Computed values

| Formula | Symmetry | Functional | Formation energy [eV/atom] |
|---|---|---|---|
| MgOZr3 | Pm-3m | r2SCAN meta-GGA | -1.10 |
| CaHf3N4 | R-3m | r2SCAN meta-GGA | -1.86 |
| C9Rb | Cmme | r2SCAN meta-GGA | -0.05 |
| SrLa5Ga5HfO18 | P3 | r2SCAN meta-GGA | -3.06 |